Calculated properties

Formula, Symmetry, Case, Functional, Remark, Result
Pa2Si, P6222, -, r²SCAN, -, mass per unit volume 12.10 g cm⁻³; signed distance to the hull of all other phases (positive above) 61 meV atom⁻¹; E_coh per atom 6.16 eV per atom; total density of states (TDOS) at E_F 1.48 per eV per atom
trigonal HfTe2 (0001) with a cubic VN (100) overlayer, -, -, r2SCAN+rVV10, -, work of separation W_sep 0.573 J/m2; minimum distance across the interface d_min 3.01 angstrom; contact potential -1.08 eV
Ir-Zn-Ga-Al compound Ir5Zn2GaAl2, "P4/mmm, tetragonal", -, GGA-PBEsol, -, cell volume per atom 13.4 A^3/atom
half-Heusler ZrCoBi (110)/half-Heusler TaRuSb (110) heterojunction, -, -, r2SCAN+rVV10 with HSE06 band edges, -, valence-band offset (ZrCoBi minus TaRuSb) -0.390 eV; conduction-band offset (ZrCoBi minus TaRuSb) -0.341 eV
"P63/mmc Be(0001) on Fd-3m MgAl2O4(111), fit 2", -, -, r2SCAN+rVV10, this method failed a lab check: work of separation, work of separation W_sep 2.29 J/m2
"Pnma BaCl2(100) on Pnma PbCl2(100), fit 2", -, -, r2SCAN+rVV10, -, work of separation W_sep 0.816 J/m2; minimum distance across the interface d_min 3.07 angstrom; potential step due to the interface dipole -0.529 eV
Ca4Ge3Si, "Pm, monoclinic", partner: GaN(10-10), r2SCAN+rVV10 with HSE06's edges, -, "Φ_Bn at the GaN(10−10) interface (r2SCAN+rVV10, HSE06 band edges) 1.47 eV; Φ_Bp at the GaN(10−10) interface (r2SCAN+rVV10, HSE06 band edges) 1.77 eV"
α-CaF2 (110)/tetragonal Si3Ge (112) [diamond structure (110)] heterojunction, -, -, r2SCAN+rVV10 with HSE06 band edges, -, valence-band offset (CaF2 minus Si3Ge) -6.83 eV; conduction-band offset (CaF2 minus Si3Ge) 1.84 eV
monoclinic Ta2O5 (100)/monoclinic Nb2O5 (100) heterojunction, -, -, r2SCAN+rVV10 with HSE06 band edges, -, valence-band offset (Ta2O5 minus Nb2O5) 0.107 eV; conduction-band offset (Ta2O5 minus Nb2O5) 0.687 eV
monolayer MoTe2 on In(101), -, -, r2SCAN+rVV10 with HSE06 band edges, "this method failed a lab check: a barrier's change between two contacts, against spectra", Φ_Bn 0.373 eV; Φ_Bp 1.00 eV
P6/mmm Li3N(10-10) on Fm-3m RbH(100), -, -, r2SCAN+rVV10 with HSE06 band edges, -, valence-band offset (Li3N minus RbH) 1.80 eV; conduction-band offset (Li3N minus RbH) -0.0915 eV
rhombohedral BaSiF6 (11-20) with a rhombohedral BaGeF6 (11-20) overlayer, -, -, r2SCAN+rVV10, -, work of separation W_sep 0.870 J/m2; minimum distance across the interface d_min 2.75 angstrom; potential step due to the interface dipole 0.302 eV
"tetragonal Hf5Te4 (100) deposited on cubic C (111), fit 4", -, -, r2SCAN+rVV10 with HSE06 band edges, this method failed a lab check: a barrier's change between two metals on one substrate, Φ_Bn 4.10 eV; Φ_Bp 1.21 eV
Mg-Ta-Os compound MgTaOs2, "Fm-3m, cubic", -, r²SCAN, -, elastic shear modulus 109 GPa; tensile modulus 284 GPa
Fm-3m LiF(100) on P-3m1 MgBe2N2(10-11), -, -, r2SCAN+rVV10 with HSE06 band edges, -, valence-band offset (LiF minus MgBe2N2) -5.74 eV; conduction-band offset (LiF minus MgBe2N2) 0.681 eV
cubic SrF2 (111)/monoclinic ZrS3 (001) heterojunction, -, -, r2SCAN+rVV10 with HSE06 band edges, -, valence-band offset (SrF2 minus ZrS3) -2.35 eV; conduction-band offset (SrF2 minus ZrS3) 4.76 eV
orthorhombic RuSb2 (010) with a cubic NaCl (100) overlayer, -, -, r2SCAN+rVV10, -, work of separation W_sep 0.199 J/m2; minimum distance across the interface d_min 3.39 angstrom; potential step due to the interface dipole -0.205 eV
bilayer CoTe2, -, -, r2SCAN+rVV10, this method failed a lab check: work of separation, ideal work of separation 0.773 J/m2
α-B6O (10-11) with an orthorhombic Ni3B (010) overlayer, -, -, r2SCAN+rVV10, this method failed a lab check: work of separation, work of separation W_sep 4.03 J/m2
"cubic ScS (100) deposited on cubic MgS (100), fit 2", -, -, r2SCAN+rVV10 with HSE06 band edges, this method failed a lab check: a barrier's change between two metals on one substrate, Φ_Bn 0.590 eV; Φ_Bp 3.24 eV
Ti3Si2, P4/mbm, -, r²SCAN, -, ΔH_f -0.80 eV per atom
monoclinic ZrO2 (110)/thortveitite-type In2Si2O7 (110) heterojunction, -, -, r2SCAN+rVV10 with HSE06 band edges, -, valence-band offset (ZrO2 minus In2Si2O7) 0.628 eV; conduction-band offset (ZrO2 minus In2Si2O7) 1.05 eV
I-4 Zr3Te(110) on R-3m B6O(01-12), -, -, r2SCAN+rVV10, this method failed a lab check: work of separation, work of separation W_sep 4.18 J/m2
cubic SrTiO3 (110)/orthorhombic Ca2SnO4 (101) heterojunction, -, -, r2SCAN+rVV10 with HSE06 band edges, -, valence-band offset (SrTiO3 minus Ca2SnO4) 0.344 eV; conduction-band offset (SrTiO3 minus Ca2SnO4) -0.795 eV